Simulation summary

crystal  symmetry  experimental value  functional  calculated band gap [eV]
NaMoO2  #2  -  HSE06  1.90
silicon hexaboride  #166  SiB6 (Pnnm): band gap 0.5 eV (approximate)  PBEsol  0.00